compound & space group & case & theory & remark & result \\
\hline
Ni$_2$AgCuIn$_2$ & P3m1 & - & MACE-MPA-0 (machine-learned potential) & - & shear modulus (Hill average) 18.59 GPa; Young's modulus (Hill average) 52.81 GPa; elastic constant C11 175.6 GPa; elastic constant C12 94.09 GPa; elastic constant C13 74.60 GPa; elastic constant C33 164.8 GPa \\
TaW2S6 & Cm & -1.6% uniaxial strain along [010] & DFT-LDA & - & density of states within about 0.2 eV of the Fermi level 0.316 states/eV per atom \\
LaY$_2$In$_3$Se$_6$ & C2/m & C2/m-type order, 56% pairs of dissimilar atoms & DFT (PBEsol) & - & volume 28.2 Å³ per atom \\
C7H8N4S & P21 & - & rVV10 & - & mean electron effective mass 6.14 electron masses \\
ordered NaIn$_{0.5}$Al$_{0.5}$Se$_2$ & I$\bar{4}$ & - & N12-SX & - & volume 28.3 Å³ per atom \\
MgZn$_5$Se$_2$Te$_4$ & P3m1 & uniaxial strain ε = +2.25% along [1$\bar{1}$00] & HSE06 hybrid DFT & - & lattice constant a 4.328 Å; lattice constant c 21.02 Å; density 5.042 g/cm³; mean distance to the nearest neighbour 2.587 Å; shortest distance from Te to its first shell of neighbours 2.640 Å; longest distance from Te to its first shell of neighbours 2.795 Å \\
Na$_3$NbO$_8$ & I$\bar{4}$2m & - & DFT (PBEsol) & doubtful: two programs disagree under PBEsol & birefringence (extraordinary less ordinary index) 0.036 \\
ordered SrS$_{0.25}$Se$_{0.75}$ & Cmmm & same cell size and shape as Ba$_4$SSe$_3$ & DFT (PBEsol) & - & elastic Debye temperature 231.8 K \\